Crystal & Case & Theory & Remark & Result \\
\hline
Si(100)(2×1)-Cl, one Cl per dimer atom, with F substituted for Cl at 3.4 nm⁻² & one impact of a neutral 25 eV Ar atom, normal incidence, aimed 0.1 Å from the highest Si atom, on a line passing 0.58 Å from an F 1.5 Å above the top and 0.10 Å from an Si at the top, slab at 0 K, at the moment of greatest force on the projectile & r2SCAN molecular dynamics & one trajectory, not a mean & total force on the impinging particle 26.7 eV/Å; d(projectile–nearest F) 1.58 Å; height of the topmost host atom minus that of the projectile -2.65 Å; projectile kinetic energy 11.15 eV \\
fluorinated monoclinic HfO$_2$ ($\bar{1}$11) with 18.3 fluorine atoms per square nanometre, after 4.6 replacements per square nanometre of an O atom by 2 fluorine atoms & one impact of a neutral 25 eV Ar atom, perpendicular impact, aimed 0.85 Å laterally from a F atom 2.1 Å beneath the top and 1.61 Å from a Hf atom 2.9 Å beneath the top, 0 K slab, at the instant of greatest force on the projectile & r2SCAN molecular dynamics & one trajectory, not a mean & total force on the impinging particle 21.6 eV/Å; d(projectile–nearest F) 1.67 Å; height of the topmost host atom minus that of the projectile 1.04 Å \\